First-principles data

| Compound | Symmetry | System | Functional | Quadrupole coupling eQVzz/h of ²³Na [MHz] | Field-gradient asymmetry η | Net spin on the atom (in its Voronoi cell) [electrons] | Net s spin on the atom (in its PAW sphere) [electrons] |
|---|---|---|---|---|---|---|---|
| MgO | Fm-3m | N on O's site next to Na on Mg's site, charge +3, spin 1/2, about C1 symmetry, nucleus: Na with 5 O at 2.13 to 2.27 Å and 1 N at 2.31 Å, part of the defect, 2.31 Å from the atom with the most spin | HSE | 3.77 | 0.16 | 0.000 | -0.001 |